DFT results

According to GGA-PBEsol, a neutral In antisite on the Ga site (InGa) in In2GaAlN4 (space group P3m1) (32 atoms per supercell) has an average displacement of first-nearest-neighbor atoms away from the defect site of 0.140 Å and a largest atomic shift in the host crystal of 0.178 Å.
According to GGA-PBEsol, a neutral Ge vacancy (VGe) (site 2 of 2) in Ge3N4 (space group P31c) (28 atoms per supercell) has an average displacement of first-nearest-neighbor atoms away from the defect site of 0.047 Å and a largest atomic shift in the host crystal of 0.303 Å.
At the LDA level, a neutral O vacancy (VO) (3-fold site) in Hf3TiO8 (space group I-42m) (24 atoms per supercell) shows an average displacement of first-nearest-neighbor atoms away from the defect site of -0.018 Å and a largest atomic shift in the host crystal of 0.157 Å.
At the GGA-PBE level, a neutral Se antisite on the Te site (SeTe) in CdZn3SeSTe2 (space group Cm) (32 atoms per supercell) shows an average displacement of first-nearest-neighbor atoms away from the defect site of -0.130 Å and a largest atomic shift in the host crystal of 0.136 Å.
At the GGA-PBE level, a neutral Mg antisite on the Zn site (MgZn) (site 5 of 5) in MgZn5O6 (space group Cm) (24 atoms per supercell) shows an average displacement of first-nearest-neighbor atoms away from the defect site of -0.019 Å and a largest atomic shift in the host crystal of 0.029 Å.
According to GGA-PBE, a neutral Cr vacancy (VCr) in C15 NbCr2 (space group Fd-3m) (24 atoms per supercell) has an average displacement of first-nearest-neighbor atoms away from the defect site of -0.074 Å and a largest atomic shift in the host crystal of 0.074 Å.
At the GGA-PBEsol level, a neutral In-on-Al antisite (site 1 of 5) in In2Al5P6As (space group Cm) (42-atom cell) shows an average displacement of first-nearest-neighbor atoms away from the defect site of 0.138 Å and a largest atomic shift in the host crystal of 0.148 Å.
At the GGA-PBEsol level, a neutral Si antisite on the Ge site (SiGe) in SiGe (space group C2/m) (biaxially strained by -1% in the (11-20) plane ({110} in cubic notation), cell of 36 atoms) shows an average displacement of first-nearest-neighbor atoms away from the defect site of -0.038 Å and a largest atomic shift in the host crystal of 0.040 Å.
At the LDA level, a neutral Pb vacancy (VPb) in PbGeO4 (space group Pmn2_1) (24 atoms per supercell) shows an average displacement of first-nearest-neighbor atoms away from the defect site of 0.006 Å and a largest atomic shift in the host crystal of 0.437 Å.
According to r²SCAN, a neutral Bi-on-Au antisite in Au2Bi (space group Fd-3m) (24-atom cell) has an average displacement of first-nearest-neighbor atoms away from the defect site of 0.077 Å and a largest atomic shift in the host crystal of 0.207 Å.
According to GGA-PBEsol, a neutral Mn-on-Mg antisite (site 1 of 2) in Mg3Mn2O5 (space group C2/m) (30-atom cell) (remark: not the ground state) has an average displacement of first-nearest-neighbor atoms away from the defect site of 0.050 Å and a largest atomic shift in the host crystal of 0.066 Å.
According to GGA-PBEsol, a neutral Al antisite on the P site (AlP) in GaAl2PAs2 (space group P3m1) (24 atoms per supercell) has an average displacement of first-nearest-neighbor atoms away from the defect site of 0.160 Å and a largest atomic shift in the host crystal of 0.164 Å.
According to GGA-PBE, a neutral Ga antisite on the P site (GaP) in GaAlNP (space group R3m) (28 atoms per supercell) has an average displacement of first-nearest-neighbor atoms away from the defect site of 0.093 Å and a largest atomic shift in the host crystal of 0.204 Å.
At the GGA-PBEsol level, a neutral Te vacancy (VTe) (next to 3 Sb and 3 Te) in GeSb2Te4 (space group R-3m) (28 atoms per supercell) shows an average displacement of first-nearest-neighbor atoms away from the defect site of -0.132 Å and a largest atomic shift in the host crystal of 0.468 Å.
According to GGA-PBE, a neutral Mg vacancy (VMg) in MgCl2 (space group P4_2/mnm) (24-atom supercell at -1% (001) epitaxial strain) has an average displacement of first-nearest-neighbor atoms away from the defect site of 0.065 Å and a largest atomic shift in the host crystal of 0.091 Å.
At the rev-vdW-DF2 level, a neutral Mo vacancy (next to 6 Te) in MoSeTe (space group P-6m2) (24-atom cell) shows an average displacement of first-nearest-neighbor atoms away from the defect site of -0.097 Å and a largest atomic shift in the host crystal of 0.106 Å.
According to r²SCAN, a neutral Co antisite on the Fe site (Co_Fe) in quaternary Heusler VFeCoAl (space group F-43m) (32 atoms per supercell) has an average displacement of first-nearest-neighbor atoms away from the defect site of 0.008 Å and a largest atomic shift in the host crystal of 0.022 Å.
According to GGA-PBEsol, a neutral Zn vacancy (VZn) (site 1 of 2) in MgZn2Te3 (space group P-4m2) (24 atoms per supercell) has an average displacement of first-nearest-neighbor atoms away from the defect site of -0.201 Å and a largest atomic shift in the host crystal of 0.259 Å.
At the r2SCAN+D3(BJ) level, a neutral Te-on-Se antisite (site 4 of 4) in Pt3TeSSe4 (space group Cm) (27-atom cell) shows an average displacement of first-nearest-neighbor atoms away from the defect site of 0.008 Å and a largest atomic shift in the host crystal of 0.043 Å.
At the GGA-PBEsol level, a neutral Mg vacancy in Mg3CdO4 (space group Pm-3m) (32-atom cell) shows an average displacement of first-nearest-neighbor atoms away from the defect site of 0.174 Å and a largest atomic shift in the host crystal of 0.176 Å.
At the GGA-PBEsol level, a neutral Cu vacancy (VCu) in delafossite CuRhO2 (28-atom supercell at +3% (0001) epitaxial strain) shows an average displacement of first-nearest-neighbor atoms away from the defect site of 0.062 Å and a largest atomic shift in the host crystal of 0.133 Å.
According to GGA-PBEsol, a neutral W antisite on the Nb site (WNb) in NbW2CN2 (space group P-6m2) (24 atoms per supercell) has an average displacement of first-nearest-neighbor atoms away from the defect site of -0.024 Å and a largest atomic shift in the host crystal of 0.025 Å.
At the GGA-PBEsol level, a neutral Si vacancy in HfSiC2 (space group Cmc21) (under +1.5% of biaxial strain in the (10-10) plane (on the ordered crystal's own axes), 32-atom cell) (remark: doubtful: the cells may differ in a second way, such as a distortion that only some of them made, so their differences needn't come from the stated change) shows an average displacement of first-nearest-neighbor atoms away from the defect site of 0.566 Å and a largest atomic shift in the host crystal of 1.489 Å.
At the GGA-PBEsol level, a neutral In vacancy (VIn) in InGaN2 (space group P-4m2) (-0.5% biaxial strain in the (001) plane of the ordered structure, 32-atom supercell) shows an average displacement of first-nearest-neighbor atoms away from the defect site of 0.115 Å and a largest atomic shift in the host crystal of 0.140 Å.
According to GGA-PBEsol, a neutral Mo antisite on the Al site (MoAl) in Ti2MoAl (space group Fm-3m) (32 atoms per supercell) has an average displacement of first-nearest-neighbor atoms away from the defect site of -0.084 Å and a largest atomic shift in the host crystal of 0.084 Å.
At the GGA-PBE level, a neutral O vacancy (VO) in rutile-type ZrO2 (space group P4_2/mnm) (24 atoms per supercell) shows an average displacement of first-nearest-neighbor atoms away from the defect site of 0.003 Å and a largest atomic shift in the host crystal of 0.066 Å.
According to r²SCAN, a neutral Hf antisite on the Zr site (HfZr) (site 3 of 3) in HfZr3CN3 (space group R3m) (32 atoms per supercell) has an average displacement of first-nearest-neighbor atoms away from the defect site of -0.026 Å and a largest atomic shift in the host crystal of 0.031 Å.
At the GGA-PBEsol level, a neutral Ge antisite on the Si site (GeSi) (site 4 of 5) in GeSi5C6 (space group P3m1) (48 atoms per supercell) shows an average displacement of first-nearest-neighbor atoms away from the defect site of 0.063 Å and a largest atomic shift in the host crystal of 0.072 Å.
According to GGA-PBE, a neutral Sr-on-Ca antisite (site 2 of 3) in SrCa3Hg2Sn2 (space group P-4m2) (32-atom cell) has an average displacement of first-nearest-neighbor atoms away from the defect site of 0.036 Å and a largest atomic shift in the host crystal of 0.055 Å.
At the GGA-PBE level, a neutral Ir vacancy (VIr) in post-perovskite CaIrO3 (30 atoms per supercell) shows an average displacement of first-nearest-neighbor atoms away from the defect site of 0.202 Å and a largest atomic shift in the host crystal of 0.543 Å.
At the GGA-PBEsol level, a neutral Zn vacancy (VZn) in MgCdZnO3 (space group P3m1) (24 atoms per supercell) shows an average displacement of first-nearest-neighbor atoms away from the defect site of 0.132 Å and a largest atomic shift in the host crystal of 0.150 Å.
According to r²SCAN, a neutral Pd antisite on the Si site (PdSi) (next to 8 Pd and 1 Pt) in PtPd5Si3 (space group Amm2) (36 atoms per supercell) has an average displacement of first-nearest-neighbor atoms away from the defect site of 0.146 Å and a largest atomic shift in the host crystal of 0.269 Å.